Computed values

Q: What does PBEsol on HSE06 geometries give for the (N$_{O}$ + Y$_{Zr}$) complex in monoclinic zirconium dioxide [No. 14] (charge +1, spin 1/2, on the O site with 3 Zr at a mean 2.09 Å, about C1 symmetry, nucleus: Zr with 7 O at 2.07 to 2.32 Å, 3.19 Å from the atom with the most spin)?
A: The ⁹¹Zr nuclear quadrupole coupling constant (NQCC) is -47.1 MHz and the local spin population from Voronoi analysis is 0.009 electrons.